Simulation summary

The recoil ejection of Hf from the surface of a-HfO2 with 6.7 OH nm⁻² (Hf recoil perpendicular to and away from the surface, site 4.27 Å below the outermost atom, 7 Hf–O surface bonds, cell area 1.19 nm², 0 K) was studied in r2SCAN molecular dynamics (remark: not checked against measurements; it passes close to another atom; a learned potential made the glass; from the kinematics of one elastic head-on hit from behind, so not a sputtering threshold), where its kinematic minimum of the He ion energy for producing the threshold recoil equals 310 eV, its kinematic minimum of the Ne ion energy for producing the threshold recoil equals 72.9 eV, its kinematic minimum of the Ar ion energy for producing the threshold recoil equals 44.5 eV, its kinematic minimum of the Kr ion energy for producing the threshold recoil equals 30.6 eV, its kinematic minimum of the Xe ion energy for producing the threshold recoil equals 27.2 eV and its threshold electron energy for knock-on ejection equals 1060 keV.

Within LDA, rutile TiO2 with 1 Be for Ti and 2 Sb for Ti in 16 formula units (lowest arrangement found, stress-free, space group P1, the ideal rutile cell's axes a ≤ b, single domain at 0 K and fixed strain) (remark: the same calculation in r2SCAN+rVV10 missed its lab check; the rutile cell is partly reconstructed; the rutile cell can't hold a distortion that may lower it; the cell is polar, so this may be a frozen ferroelectric's response; undoped rutile TiO2 comes out much too soft) is found to have a lowest principal static dielectric constant of 65.6, a median eigenvalue of the static permittivity tensor εs of 98.7 and a static dielectric constant εs (largest principal component) of 134.

Cl interstitial in amorphous In-Ga-O (In:Ga = 1:5) (average over sites) was studied in r²SCAN (remark: a learned potential made the glass; not checked against measurements; a lower hop is often missed; one hop doesn't show how mobile it is), where its lowest Cl hopping barrier, q = -1 equals 1.23 eV.

A substrate-free layer, 2.94 nm thick, parallel to the (110) plane of MoSi2 in I4/mmm, no. 139 (13-atomic-layer slab, ordered O adsorption on the top side at a coverage of 5.6 × 10¹⁴ atoms/cm²) was studied in RPBE on rescaled r2SCAN geometries, where its density of states at the Fermi energy per conductor atom equals 0.182 states/(eV atom).